With PBEsol+SOC, we obtain for Li2Cu3Ni3 (space group Fmmm) (remark: doubtful: it includes the strain energy of another functional's geometry) a ΔE_mix vs. Pm-3m LiCu3 and Pm-3m LiNi3 of 3.973 meV per atom. Calculations on Li2CuNi5 (space group I4/mmm) with DFT (PBEsol) yield a ΔE_mix vs. Pm-3m LiCu3 and Pm-3m LiNi3 of 11.95 meV per atom, a Poisson's ratio (Hill) of 0.322, an isotropic aggregate VP of 5.480 km/s, an aggregate shear-wave velocity VS of 2.808 km/s and a Debye characteristic temperature from elastic data of 427.7 K.